DFT results

Crystal  Space group  System  Method  Remark  Result
BiSbSe₂Te  -  freestanding sheet, 180°-twisted bilayer, Se-on-Sb stacking  PBE0@PBE  -  ionization energy 5.73 eV
ZnCCo3  Pm-3m  -  PBEsol  -  V/N 10.0 A^3/atom
HfZrTi2Si2Ge2  Pm  1 + 1 superlattice  revTPSS  -  density of states N(E) averaged over approximately EF ± 0.4 eV 0.371 states/eV per atom
zinc-blende SiGe  F-43m  1 + 1 superlattice  GFN1-xTB (tight binding)  -  V/N 23.1 A^3/atom
Li2CuHgSb2  P3m1  4 + 4 superlattice  PBE+D3(BJ)  -  V/N 20.6 A^3/atom
tantalum molybdenum arsenide TaMoAs₂  P2₁/m  -  PET-MAD-S 1.6 (machine-learned potential)  -  modulus of rigidity (Hill average) 66.76 GPa; Hill-averaged Young's modulus 172.3 GPa; frequency of the highest optical mode at Γ in the computed cell 264.3 cm-1
manganese sulfide MnS₂  -  freestanding sheet, 180°-twisted bilayer, S-on-Mn stacking  LDA  -  density of states N(E) averaged over approximately EF ± 0.2 eV 0.539 states/eV per atom; spin polarisation in the vicinity of the Fermi level -17.56 %; maximum spin magnetic moment on a single atom 2.604 Bohr magnetons
HfZrCN  P-6m2  (2,2) superlattice  MACE-MPA-0 (machine-learned potential)  -  E_form -1.27 eV atom⁻¹
zirconium palladium platinum silicide Zr₂PdPtSi₄  Pm  (1,1) superlattice  PET-OMAD-S (machine-learned potential)  -  bulk modulus K 156 GPa
Zn₂AsBr  -  freestanding sheet, parallel-stacked bilayer, Br on top of As  PBE+D3  doubtful  ionization energy 4.09 eV
cesium calcium bromide CsCaBr₃  P6₃/mmc  -  LAK  -  calculated electronic band gap 4.78 eV
ZrSnS₃Te  P1  (3,3) superlattice  PBE  -  hole conductivity effective mass (directional harmonic mean) 4.002 mₑ
ordered InSe₀.₅S₀.₅  -  freestanding sheet, 180°-twisted bilayer, Se-on-In stacking  LDA  doubtful  ionization energy 6.22 eV
GaAlN2  Pmc21  -  HSE06  -  calculated electronic band gap 4.33 eV
ordered GeS₁.₅Se₀.₅  P3m1  -  PET-MAD-S 1.6+D3(BJ) (machine-learned potential)  -  V/N 20.4 A^3/atom
BiSbSTe₂  -  freestanding sheet  r2SCAN+D4  doubtful  electron affinity (EA) 4.20 eV